Simulation summary

[r²SCAN with HSE06 band edges] zinc-blende AlP (F-43m), interstitial Co (remark: a lower state may be missing; less sure for a partly filled d or f shell; a charge may not be stable): transition level above valence band (+2/+1) = 0.09 eV, transition level below conduction band (+2/+1) = 2.19 eV
[DD-RSH-CAM] GeAsSe (Pnna, #52), H interstitial (remark: a lower state may be missing; this method missed its lab check): transition level above valence band (+1/-1) = 1.80 eV, transition level below conduction band (+1/-1) = 0.68 eV
[r²SCAN+rVV10] an adatom of C on free-standing monolayer 1T-PtSe2 (remark: the same atoms are lower as another defect; such values missed their lab check): transition level above valence band (+1/0) = 0.34 eV, transition level below conduction band (+1/0) = 1.23 eV, transition level relative to the vacuum level (+1/0) = -5.61 eV, transition level above valence band (0/-1) = 1.49 eV, transition level below conduction band (0/-1) = 0.09 eV, transition level relative to the vacuum level (0/-1) = -4.46 eV
[G0W0@r²SCAN + r²SCAN relaxation energies] alpha-Al₂O₃, In incorporated on the Al sublattice (remark: the host's gap may be too narrow; not converged with the cell's size; not checked against measurements): transition level above valence band (0/-2) = 8.32 eV